We ran PBEsol on LiKAl2S4 in I-4 and found that its lowest optical phonon at the zone centre (negative if imaginary) is 92.74 cm⁻¹, its mean electronic relative permittivity is 4.337, its long-wavelength refractive index (mean over directions) is 2.083 and its birefringence (extraordinary less ordinary index) is -0.042. We ran AM05 on HgPbF6 in R-3, rhombohedral (in the unit cell of HgSnF6) and found that its lowest optical phonon at the zone centre (negative if imaginary) is 51.21 cm⁻¹. We ran r2SCAN on GeSi2 in Imma, orthorhombic (uniaxial strain ∥ [010]: +1%) and found that its lowest optical phonon at the zone centre (negative if imaginary) is 110.6 cm⁻¹, its mean lattice thermal conductivity at 300 K is 57.92 W/(m K) and its mean lattice thermal conductivity at 300 K with a single isotope of each element is 65.65 W/(m K). We ran r2SCAN on ZnPbF6 in R-3, rhombohedral (uniaxial strain ∥ [1-100]: +3%) and found that its lowest optical phonon at the zone centre (negative if imaginary) is 115.7 cm⁻¹. When ZrPdAg2 in I4/mmm, tetragonal is calculated with SevenNet-l3i5 (machine-learned potential), the lowest optical phonon at the zone centre (negative if imaginary) is 80.75 cm⁻¹. When Rh3Mg2In in P4/mmm is calculated with PET-OMat-S (machine-learned potential), the lowest optical phonon at the zone centre (negative if imaginary) is 94.99 cm⁻¹. When HfSn2 in Cmcm is calculated with HSE06, the lowest optical phonon at the zone centre (negative if imaginary) is 60.49 cm⁻¹. When FePt2Ni in P4/mmm, tetragonal is calculated with r2SCAN, the lowest optical phonon at the zone centre (negative if imaginary) is 103.2 cm⁻¹. We ran HSE06 on SrPbP in P4/nmm, tetragonal (4.5 GPa) and found that its lowest optical phonon at the zone centre (negative if imaginary) is 42.12 cm⁻¹. When Mo2IrSi3 in P4/mmm, tetragonal (ε_biax = +2% in the (110) plane) is calculated with PET-OMat-S (machine-learned potential), the lowest optical phonon at the zone centre (negative if imaginary) is -31.63 cm⁻¹. When TaZrS3Te in P3m1, trigonal is calculated with HSE06+D3(BJ), the lowest optical phonon at the zone centre (negative if imaginary) is 29.65 cm⁻¹. We ran PBEsol on Sc4BiSb3Se4 in I4mm, tetragonal and found that its lowest optical phonon at the zone centre (negative if imaginary) is 43.27 cm⁻¹.